Q: What does HISS + one-dimensional multiphonon theory with HSE06 coupling give for a vacancy on the gallium sublattice (V(Ga)) in β-Ga2O3 (Ga site with O coordination number 4 and average bond distance 1.84 Å, supercell moment 1 μB for charge -2, 0 μB for charge -3, metastable atomic arrangement for charge -3) (remark: one charge is never the lowest (negative U); an unsure charge correction; the host also self-traps holes; from an extrapolated curve; other routes probably dominate; near or past the s-wave limit, so it only shows fast capture; such values missed their lab check badly, and real capture can be far faster)?
A: The direct multiphonon capture cross-section at 300 K (hole capture at charge -3) is 3.6e-18 cm².

Q: What does PBEsol + Landauer transport give for Cl substituting for Al at the Σ5 (210)[001] symmetric tilt grain boundary in L12 Al3Sc (2.68 solute atoms per nm²) (remark: the same calculation in r2SCAN missed its lab check on pure metals' clean boundaries; the solute changed the boundary's structure)?
A: The specific resistance added to the clean boundary's is 0.52 fΩ m², the specific resistance is 2.00 fΩ m², the mean electron reflection probability is 53.7 % and the Landauer conductance per area is 0.2679 ×10¹⁵ S/m².

Q: What does r2SCAN+rVV10 give for a rearranged form of amorphous InGaZnO4 with OH, after replacing 5.2 OH per nm² by F (1.16 nm² cell) (remark: from a provisional projection; one patch of a glass that a learned potential made)?
A: The mean ICOHP of the intact back bonds to O before the modification (surface In bonded to 3 F of the added atoms) is -3.19 eV and the mean ICOHP of the intact back bonds to O after the modification (surface In bonded to 3 F of the added atoms) is -3.27 eV.

Task: estimate the harmonic transition-state theory on optB88-vdW//rev-vdW-DF2 result for the carbon-depositing step CCHCH(C)O* → CCHCHO* + C* on the (111) face of iridium (remark: the same calculation in rev-vdW-DF2 missed its lab check on barriers).
Answer: log10 of the forward rate constant in s⁻¹ (200 °C) 8.0, log10 of the forward rate constant in s⁻¹ (300 °C) 8.9, log10 of the forward rate constant in s⁻¹ (400 °C) 9.6 and log10 of the backward rate constant in s⁻¹ (300 °C, per site at unit coverages) 0.7